[ωB97M-V//r²SCAN+rVV10] unpassivated a-HfO2 slab without adsorbates, reaction Hf(OtBu)4 → Hf(OtBu)3* + OtBu* (Hf(OtBu)4 = tetrakis(tert-butoxo)hafnium), slab cell with a surface area of 1.19 nm² (remark: not checked against measurements; one patch of a glass that a learned potential made): reaction energy from the separated reactants to the adsorbed products = -4.03 eV
[rev-vdW-DF2//r²SCAN+rVV10] amorphous Al2O3 film surface with an areal OH density of 7.2/nm², reaction O-H* + MoCl5 → O-MoCl4* + HCl at a full inhibitor layer of benzoic acid (bound by PhCOOH + OH* → C7H5O2* + H2O; 4.5 per nm²), less one molecule per cell,, slab cell with a surface area of 1.11 nm² (remark: not checked against measurements; an unconfirmed saddle; one patch of a glass that a learned potential made; other bonds change too; the slab has a lower form): ΔETS (vs. separated reactants) = 0.13 eV, barrier height measured from the adsorbed state = 0.82 eV, inhibitor-induced shift in transition-state energy (inhibited minus uninhibited surface, each at its best site) = 1.14 eV
[transition-state theory on r²SCAN+rVV10] OH-terminated a-WO3 (4.1 OH/nm²) as a model for tungsten native oxide, reaction [C4H9O3P]H* + MoO2Cl2 → [C4H9O3P]MoO2Cl* + HCl at a full inhibitor layer of butylphosphonic acid (bound by BuPO3H2 + OH* → PC4H10O3* + H2O; 1.4 per nm²), 1.46 nm² supercell, gas pressure 10 Pa (remark: not checked against measurements; one patch of a glass that a learned potential made; with estimated vibrations): log10 of net reaction events per site per second at 250 °C, disregarding competing reactions = 1.1, log10 of net reaction events per site per second at 400 °C, disregarding competing reactions = 0.7, log10 of net reaction events per site per second at 550 °C, disregarding competing reactions = 0.4
[r²SCAN+rVV10] clean (110) facet of W, reaction Mo(cht)(CO)3 → Mo(cht)(CO)2* + CO* (Mo(cht)(CO)3 = tricarbonyl(cycloheptatriene)molybdenum) at a full inhibitor layer of aniline (bound by aniline → C6H6N* + ½ H2; 2.7 per nm²), slab cell with a surface area of 1.48 nm² (remark: not checked against measurements; from a constrained structure, not a true saddle): ΔETS (vs. separated reactants) = -0.81 eV, inhibitor-induced shift in transition-state energy (inhibited minus uninhibited surface, each at its best site) = 5.26 eV
[optB88-vdW//r²SCAN+rVV10] bare TiN(100), reaction [C4H9S]* + Y(MeCp)3 → MeCp* + [C4H9S]Y(MeCp)2 (Y(MeCp)3 = tris(methylcyclopentadienyl)yttrium) at a full inhibitor layer of butanethiol (bound by BuSH → C4H9S* + ½ H2; 5.6 per nm²), 1.78 nm² cell (remark: not checked against measurements; an inhibitor lifts off the surface, over an unknown barrier; from a constrained structure, not a true saddle; the reference layer relaxed to a lower form): ΔETS (vs. separated reactants) = 4.37 eV
[rev-vdW-DF2//r²SCAN+rVV10] bare Ru(0001), reaction Co(CO)3(NO) → Co(CO)3(NO)* (between the inhibitors) at a full inhibitor layer of (dimethylamino)trimethylsilane (bound by SiMe3(NMe2) → SiC5H14N* + ½ H2; 1.9 per nm²), 1.57 nm² cell (remark: not checked against measurements; the inhibitors move aside, over an unknown barrier; the top may be a constrained point on the way into the layer): ΔETS (vs. separated reactants) = 0.56 eV, barrier height measured from the adsorbed state = 0.89 eV
[ωB97M-V//r²SCAN+rVV10] amorphous SiO2 film surface with an areal OH density of 4.1/nm², reaction [C6H5O3P]H* + Ru(EtCp)2 → [C6H5O3P]Ru(EtCp)* + EtCpH (Ru(EtCp)2 = bis(ethylcyclopentadienyl)ruthenium) at a full inhibitor layer of phenylphosphonic acid (bound by PhPO3H2 + OH* → PC6H6O3* + H2O; 3.4 per nm²), less one molecule per cell,, slab cell with a surface area of 1.45 nm² (remark: not checked against measurements; an unconfirmed saddle; one patch of a glass that a learned potential made; the slab has a lower form): ΔETS (vs. separated reactants) = 1.89 eV, barrier height measured from the adsorbed state = 2.88 eV
[rev-vdW-DF2//r²SCAN+rVV10] clean (111) facet of Cu, reaction [C4H10O3Si]* + Ru(tmm)(CO)3 → [C4H10O3Si]Ru(tmm)(CO)2* + CO (Ru(tmm)(CO)3 = tricarbonyl(trimethylenemethane)ruthenium) at a full inhibitor layer of butyltrihydroxysilane (bound by Si(nBu)(OH)3 → SiC4H11O3* + ½ H2; 5.4 per nm²), less one molecule per cell,, slab cell with a surface area of 1.48 nm² (remark: not checked against measurements; a lower path may exist; from a constrained structure, not a true saddle; the reference layer relaxed to a lower form): ΔETS (vs. separated reactants) = 3.80 eV, barrier height measured from the adsorbed state = 4.12 eV
[r²SCAN+rVV10] GaN(0001) with 3/4 ML OH and 1/4 ML H2O on the top-layer Ga atoms, reaction O-H* + MoO2Cl2 → O-MoOCl2(OH)*, slab cell with a surface area of 1.05 nm² (remark: this method missed its lab check on barriers; includes a rearrangement of the surface; other bonds change too; the polar slab has an unscreened field; the slab has a lower form): barrier height measured from the adsorbed state = 0.89 eV
[transition-state theory on optB88-vdW//r²SCAN+rVV10] clean (0001) facet of Co, reaction Ru(EtCp)2 → Ru(EtCp)* + EtCp* (Ru(EtCp)2 = bis(ethylcyclopentadienyl)ruthenium) at a full inhibitor layer of butylphosphonic acid (bound by BuPO3H2 → PC4H10O3* + ½ H2; 5.4 per nm²), less one molecule per cell,, 1.47 nm² supercell, gas pressure 10 Pa (remark: not checked against measurements; a surface atom is drawn up, over an unknown barrier; from a constrained structure, not a true saddle; the final products' energy is unknown; with estimated vibrations): log10 of net reaction events per site per second at 150 °C, disregarding competing reactions = -53.4, log10 of net reaction events per site per second at 250 °C, disregarding competing reactions = -43.5, log10 of net reaction events per site per second at 350 °C, disregarding competing reactions = -36.7
[transition-state theory on optB88-vdW//r²SCAN+rVV10] clean (111) facet of Pt, reaction Ru(tmm)(CO)3 → Ru(tmm)(CO)2* + CO* (Ru(tmm)(CO)3 = tricarbonyl(trimethylenemethane)ruthenium) at a full inhibitor layer of 3-hexyne (bound by hexyne → C6H9* + ½ H2; 3.0 per nm²), less one molecule per cell,, 1.67 nm² supercell, gas pressure 10 Pa (remark: not checked against measurements; from a constrained structure, not a true saddle; the product can fall back, so it assumes a further step that takes 1 s; the top may be a constrained point on the way into the layer; with estimated vibrations): log10 of net reaction events per site per second at 150 °C, disregarding competing reactions = -2.4, log10 of net reaction events per site per second at 250 °C, disregarding competing reactions = -4.5, log10 of net reaction events per site per second at 350 °C, disregarding competing reactions = -5.9
[transition-state theory on ωB97M-V//r²SCAN+rVV10] β-Si3N4(0001) surface terminated with 6.0 Si-H and 6.0 NH groups per nm², tricarbonyl(trimethylenemethane)ruthenium adsorbed, slab cell with a surface area of 1.50 nm² (remark: not checked against measurements): Ea(molecular desorption, 250 °C) in the Arrhenius rate law = 0.48 eV, log10 of the molecular desorption rate constant in s⁻¹ at 150 °C = 11.2, log10 of the molecular desorption rate constant in s⁻¹ at 250 °C = 12.3, log10 of the molecular desorption rate constant in s⁻¹ at 350 °C = 13.1
[r²SCAN+rVV10] AlN(0001), with NH2 on three in four of the top Al atoms and NH3 on the rest, carrying the product of Ru(chd)(CO)3 → Ru(chd)(CO)2* + CO, H2 adsorbed, slab cell with a surface area of 1.00 nm² (remark: the polar slab has an unscreened field): difference in cell dipole moment, after minus before adsorption (positive if its positive end points outward) = 0.41 e Å, zero-point energy correction to the adsorption energy = 0.17 eV, ΔS_ads^harm at 250 °C, 1 bar = -123 J/(mol K)
[transition-state theory on optB88-vdW//r²SCAN+rVV10] amorphous TiO2 (4.1 OH/nm²) after O-H* + RuCp2 → O-Ru(C5H5)* + CpH, reaction Ru(C5H5)* + H2 → RuH(C5H5)* + H* (with that H on an atom that held the fragment), 1.46 nm² supercell, gas pressure 10 Pa (remark: not checked against measurements; a lower path may exist; includes a rearrangement of the surface; one patch of a glass that a learned potential made; the path runs on past a lower product; the product can fall back, so it assumes a further step that takes 1 s): log10 of net reaction events per site per second at 150 °C, disregarding competing reactions = -15.9, log10 of net reaction events per site per second at 250 °C, disregarding competing reactions = -15.0, log10 of net reaction events per site per second at 350 °C, disregarding competing reactions = -14.3, log10 of net reaction events per site per second at 450 °C, disregarding competing reactions = -13.9
[optB88-vdW//r²SCAN+rVV10] Si(100)-(2×1), with one H on each dimer atom, carrying the product of Si-H* + Ru(C6H6)(chd) → Si-Ru(C6H6)(chd·H)*, reaction Ru(C6H6)(chd·H)* + H2 → Ru(chd·H)(H2)* + C6H6 (with the co-reactant's H-H bond parted), 1.18 nm² cell (remark: not checked against measurements; a higher saddle may lie on the way; a lower path may exist): barrier height measured from the adsorbed state = 0.91 eV, ΔETS (vs. separated reactants) = 0.81 eV
[HSE06-D3(BJ)//r²SCAN+rVV10] H-terminated Ge(100)-(2×1), one H per surface dimer atom, AsH3 adsorbed, slab cell with a surface area of 1.28 nm² (remark: not checked against measurements): energy of molecular adsorption, with negative values meaning bound = -0.36 eV